Q: What does r2SCAN meta-GGA give for PdSi2Y (R-3m)?
A: The 300 K lattice-scattering resistivity in the basal plane is 22.71 μΩ cm, the phonon-limited resistivity along the c axis at 300 K is 27.89 μΩ cm, the total EPC strength λ is 0.535 and the electron mean free path λ (300 K) is 7.424 nm.

Task: estimate the r2SCAN meta-GGA result for BiHfZn (I4/mmm).
Answer: cell volume per atom 22.4 Å³/atom

Q: What does WC give for RhTa (P4/mmm)?
A: The near-Fermi-level density of states (DOS, window half-width ≈ 0.2 eV) is 0.763 states/eV per atom and the average electron speed at the Fermi level is 6.110 10⁵ m/s.

Task: estimate the HSE06 hybrid DFT result for ordered Hg0.2Mg0.8S (I-4m2).
Answer: lowest optical phonon frequency at Γ (imaginary shown as negative) 37.86 1/cm

Task: estimate the PET-OMat-S (machine-learned potential) result for GeMoPt (P21/m).
Answer: bulk modulus B_0 175 GPa

Task: estimate the GGA-PBEsol result for LiPbRuTa (F-43m).
Answer: elastic stiffness coefficient c44 77.86 GPa, VRH Poisson's ratio 0.330, isotropic aggregate V_P 4.355 km/s, S-wave velocity of the polycrystalline material 2.192 km/s and θ_D^el 290.6 K

Task: estimate the MACE-MPA-0 (machine-learned potential) result for Ta2V3 (Fmmm).
Answer: cell volume per atom 15.6 Å³/atom

Q: What does GGA-PBEsol give for Ge3Mg4N8Sn (P1)?
A: The ⟨ε_∞⟩ is 5.312 and the zero-frequency electronic refractive index (directional average) is 2.305.

Q: What does mBEEF give for Ag2PdSn (P4/mmm)?
A: The cell volume per atom is 17.5 Å³/atom.

Q: What does PET-OMat-S (machine-learned potential) give for GaNi2Si (P4/mmm) (remark: without LO-TO splitting)?
A: The highest optical phonon frequency at Γ is 329 1/cm.

Task: estimate the r2SCAN meta-GGA result for NbAu2 (P6/mmm) (remark: without LO-TO splitting).
Answer: highest optical phonon frequency at Γ 170 1/cm

Q: What does r2SCAN+D3(BJ) give for Bi2TeZn (R3m) (cell parameters taken from ZnSb2Te)?
A: The avg. NN distance r_NN is 2.714 Å and the mean first-shell distance at the Bi site is 2.931 Å.

Task: estimate the r2SCAN meta-GGA result for Hf6ZnAg5 (Cmm2).
Answer: near-Fermi-level density of states (DOS, window half-width ≈ 0.4 eV) 0.455 states/eV per atom

Task: estimate the r2SCAN meta-GGA result for HfIn3N4 (Pm-3m) (+1.6% biaxial strain in the (110) plane) (remark: without LO-TO splitting).
Answer: highest optical phonon frequency at Γ 483 1/cm

Q: What does r2SCAN+rVV10 give for Ga2PbS2Se2 (Cccm)?
A: The cell volume per atom is 24.6 Å³/atom.

Q: What does r2SCAN meta-GGA give for ZnCdSn2Sb4 (I-4) (remark: without LO-TO splitting)?
A: The highest optical phonon frequency at Γ is 187 1/cm.

Q: What does DFT-LDA give for C3IN (P21/m)?
A: The lowest optical phonon frequency at Γ (imaginary shown as negative) is 34.50 1/cm.

Q: What does GGA-PBEsol give for BeCN2 (I-4m2) (+2% uniaxial strain along [001], other dimensions held)?
A: The computed smallest valence-to-conduction band gap at the same k-point is 3.805 eV.

Task: estimate the AM05 result for Nb8Cu2AlIn (P422).
Answer: computed energy gap 0.00 eV

Q: What does HSE06 hybrid DFT give for AuCu3Y2 (P4mm)?
A: The computed energy gap is 0.00 eV.

Task: estimate the r2SCAN+SOC result for Al2PdV (P4/mmm).
Answer: computed energy gap 0.00 eV

Task: estimate the HSE06 hybrid DFT result for SnSi3CGe3 (Amm2) (remark: without LO-TO splitting).
Answer: highest optical phonon frequency at Γ 642 1/cm

Task: estimate the r2SCAN meta-GGA result for Al3As2Sb (I-4m2) (remark: doubtful).
Answer: electron band mass 0.34 m_0

Task: estimate the GGA-PBEsol result for Au5Sc (P-62m).
Answer: lowest optical phonon frequency at Γ (imaginary shown as negative) 55.23 1/cm, 300 K lattice-scattering resistivity in the basal plane 24.43 μΩ cm, phonon-limited resistivity along the c axis at 300 K 13.39 μΩ cm, total EPC strength λ 0.569 and electron mean free path λ (300 K) 7.376 nm